DFT results

- amorphous InGaZnO4, Zn atom (bonded to 4 O; 3.07 Å from the defect) at an O vacancy holding two H (charge +2; as one H on metal and a hydroxyl; the missing O was bonded to 1 In and 2 Ga; nearest metals Ga at 1.9 Å, Ga at 2.1 Å, In at 2.3 Å, Zn at 2.9 Å and Zn at 3.1 Å): LAK on r²SCAN geometries (remark: such values missed their lab check; a learned potential made the glass; includes a lasting rearrangement of the glass) C_Q (e²qQ/h) of ⁶⁷Zn -24.9 MHz
- single gas-phase pair of neutral Rb and Cs atoms, zero of energy at infinitely separated atoms, lowest electronic state obtained: scalar-relativistic CCSD(T) (remark: not checked against measurements) E_int at R = 2.6 Å 1.974 eV, E_int at R = 2.8 Å 1.059 eV, E_int at R = 3 Å 0.525 eV, E_int at R = 3.25 Å 0.126 eV, E_int at R = 3.5 Å -0.123 eV, E_int at R = 3.75 Å -0.254 eV
- N2H4 adsorbed on the W(110) surface: RPBE//rev-vdW-DF2 (remark: the same calculation in rev-vdW-DF2 missed its lab check) surface binding energy of the adsorbate, E_b (negative if bound) -1.03 eV, E_form using NH3 gas and H2 gas as references 0.98 eV
- Ti5Si3 [P63/mcm], Ti vacancy, site of multiplicity 6 and symmetry m2m: DFT (r2SCAN) Ω_rel (supercell size: 144 sites) -0.5 Å3
- CH3O* → HCHO* + H* on Rh(211): harmonic transition-state theory on r²SCAN+rVV10//rev-vdW-DF2 (remark: the same calculation in rev-vdW-DF2 missed its lab check on barriers; the slab's lower magnetic state isn't used) log10(k_f/s⁻¹) at 200 °C 7.8, log10(k_f/s⁻¹) at 300 °C 8.6, log10(k_f/s⁻¹) at 400 °C 9.2, log₁₀(k_−1/s⁻¹), reverse step, per site with θ = 1 for each reacting adsorbate, T = 300 °C 6.3
- wurtzite AlN [P63mc], Cl on N's site, charge -1, spin 1/2, about Cs symmetry, nucleus: Al with 3 N at 1.88 to 1.97 Å and 1 Cl at 2.36 Å, 2.94 Å from the atom with the most spin, mean of 2 alike: PBEsol on HSE06 geometries (remark: the isotropic part lacks core polarization) a_iso(²⁷Al) 215 MHz, axial hyperfine coupling constant b of ²⁷Al with A∥ = a + 2b 14.3 MHz
- an isolated pair of neutral H and V atoms, lowest electronic state found, relative to the separate atoms: scalar-relativistic ωB97M-V (remark: not checked against measurements) E_int at R = 0.25 Å 380.2 eV, E_int at R = 0.3 Å 258.4 eV, E_int at R = 0.35 Å 179.2 eV, E_int at R = 0.4 Å 126.5 eV, E_int at R = 0.45 Å 90.91 eV, E_int at R = 0.5 Å 66.37 eV
- gas-phase reaction SnMe3(OiPr) → SnMe3 + OiPr: PBE0-D3(BJ) Sn-O internuclear distance to the outgoing ligand in the undissociated reactant 1.986 angstrom, total Mayer-Wiberg bond order to the leaving ligand 0.69, inverse compliance constant of the breaking bond 290 N/m, Q_Bader(L), L = leaving ligand, reactant geometry -0.68 e, electronic dissociation energy to unrelaxed fragments 354 kJ mol⁻¹
- low quartz (silica), V_Si–As_Si pair, charge 0, spin 1/2, about C1 symmetry, nucleus: Si with 4 O at 1.61 to 1.62 Å, 3.12 Å from the atom with the most spin: DD-PBE0 on HSE06 geometries atomic spin population (Voronoi partitioning) 0.000 electrons
- ScF3(100) at its fivefold site, reaction ScBr2* + F* + HBr(g) → ScBr3* + HF(g) at a top Sc atom (originally bonded to 5 F), 1.62 nm² cell: ωB97M-V//r²SCAN+rVV10 (remark: not checked against measurements; a state may be metastable) ligand uptake energy (negative = exothermic) 0.57 eV
- wurtzite GaN [P63mc], interstitial Ga, in its lowest form at each charge: DD-r²SCAN (remark: not checked against measurements) min eig(P_ij), elastic dipole tensor, q = +2, E_F − E_VBM = 0 (positive for expansion) 21.9 eV, intermediate principal value of the elastic dipole tensor (positive = expansive) for charge state +2, Fermi level at the VBM 21.9 eV, maximum eigenvalue of the elastic dipole tensor P_ij for q = +2 and E_F = E_VBM (positive = expansive) 24.3 eV
- β-Si3N4(0001) termination carrying 6.0 NH2 + 6.0 NH per nm², surface N atom (bonded to 2 H and Si, and to Al of the adsorbate; donating 2 H bonds to N; level with the adsorbate-free surface's top heavy atom) beside intact adsorbed AlMeCl2, surface coverage 0.67 nm⁻²: r²SCAN+rVV10 length of the shortest nitrogen–hydrogen bond 1.03 angstrom, longest N–H bond length 1.04 angstrom, length of the N–Si bond 1.80 angstrom, N–Al(ads) bond length 1.95 angstrom, shortest donated H-bond distance d(H···N) 1.86 angstrom
- amorphous Si2N2O, reaction Si-N + NH3 → Si-NH2 + H-N of one molecule with one Si-N bond, at one 1.79 Å bond picked for a low transition state, with the attacked Si bonded to 4 N, and the leaving N to 3 Si at angles of 93° and 156° to the bond: transition-state theory on r²SCAN+rVV10 (remark: not checked against measurements; a learned potential made the glass; no tunnelling or back reaction) log10 of the attempt frequency in s⁻¹ at 25 °C, including the zero-point energy factor 14.6, base-10 logarithm of the unimolecular rate constant in s⁻¹ for reaction of the pre-reactive complex at 400 °C 10.1, reaction rate per bond at 400 °C in equilibrium with a gas reservoir at 1 bar (log10 of the value in s⁻¹) 4.1, log10 of the attempt frequency in s⁻¹ at 400 °C, including the zero-point energy factor 13.5, base-10 logarithm of the unimolecular rate constant in s⁻¹ for reaction of the pre-reactive complex at 900 °C 11.3, reaction rate per bond at 900 °C in equilibrium with a gas reservoir at 1 bar (log10 of the value in s⁻¹) 4.5
- bare bixbyite In2O3(111), ligand transfer O* + SF4 → O-SF3* + F*, which hands F to a top In atom (originally bonded to 5 O), 1.78 nm² cell: r²SCAN+rVV10 (remark: other bonds change too; the ligand ends on another atom) ZPE correction to the reaction energy (separated reactants → product) 0.01 eV
- the reaction Al(C2H5)2(Cp)* → Al(C2H5)2* + (Cp)* on Al/Rh-terminated RhAl(110): r²SCAN+rVV10//rev-vdW-DF2 (remark: the same calculation in rev-vdW-DF2 missed its lab check) activation barrier relative to the adsorbed reactant 0.74 eV, transition-state energy referenced to the vapour-phase reactant -2.28 eV
- gas-phase dissociative ionization e⁻ + AlCl2(OiPr) → AlCl(OiPr)⁺ (rearranged) + Cl + 2 e⁻: CCSD(T)//ωB97X-D3(BJ) (remark: not checked against measurements) thermodynamic threshold (T = 0 K) 12.14 eV